HSE06 hybrid DFT gives an interstitial H atom close to the interface between SiO2 and Si(001) (model no. 2) (Δz = 1.3 Å into Si from interface 1, 2 Si bonded in the +1 state, 1 Si in the -1 state) (remark: one site in one model; this method missed its lab check) a (0/-1) charge transition level above the a-SiO2 VBM of 4.65 eV and a conduction band minimum of amorphous SiO2 minus the (0/-1) charge transition level of 2.82 eV. HSE06 hybrid DFT gives the Si-site vacancy in the interface region of SiO2 on a 4H-SiC(11-20) substrate (at a depth of 5.3 Å in the 4H-SiC from interface 1, site bound to 4 C) (remark: one site in one model; this method missed its lab check) a (-2/-3) charge transition level above the a-SiO2 VBM of 5.14 eV and a conduction band minimum of amorphous SiO2 minus the (-2/-3) charge transition level of 2.33 eV. HSE06 hybrid DFT predicts that interstitial O near the interface of orthorhombic Hf0.5Zr0.5O2(100) on amorphous SiO2 (0.5 Å into the amorphous SiO2 from interface 2, bonded to 1 O + 1 Zr at charge 0, bonded to 1 Hf + 1 Si + 1 Zr at charge -2) (remark: one site in one model; a metastable level; the defect moves or rebonds away from this site; this method missed its lab check) has a (-1/-2) charge transition level above the a-SiO2 VBM of 2.08 eV and a conduction band minimum of amorphous SiO2 minus the (-1/-2) charge transition level of 5.39 eV. HSE06 hybrid DFT predicts that an O vacancy near the interface of SiO2 on Si0.25Ge0.75(001) at its own lattice constant (0.0 Å from interface 1 in a-SiO2, coordinated by 2 Si) (remark: one site in one model; one charge is only metastable; this method missed its lab check) has a (0/-2) charge transition level above the a-SiO2 VBM of 6.55 eV, a conduction band minimum of amorphous SiO2 minus the (0/-2) charge transition level of 0.92 eV, a -1/-2 trap level above the Si0.25Ge0.75 valence band edge of 1.09 eV, a trap depth below the Si0.25Ge0.75 conduction band edge, -1/-2 transition of -0.26 eV, a (-1/-2) charge transition level above the a-SiO2 VBM of 5.45 eV and a conduction band minimum of amorphous SiO2 minus the (-1/-2) charge transition level of 2.03 eV.